DFT results

LDA predicts that MnGe3Te4 (space group R-3m) has a largest atomic spin magnetic moment of 0.063 μB.
PBEsol predicts that GaTi₇N₂ (space group Fm3̄m) (remark: without LO-TO splitting) has a highest phonon wavenumber at q = 0 (without LO–TO splitting) of 651 cm⁻¹.
rSCAN gives Sc3Sn (space group Pm-3m) an electronic density of states near the Fermi level (within about 0.2 eV) of 2.023 states/eV per atom and an average vF of 2.030 10⁵ m/s.
r²SCAN predicts that ordered Mg₀.₆₂₅Zn₀.₃₇₅S (space group Pm) has a heat of formation of -1.39 eV/atom.